Calculated properties

MoW3Ge2Si6 (space group C2/m) | GGA-PBEsol | density of states within about 0.4 eV of the Fermi energy 0.169 states/eV per atom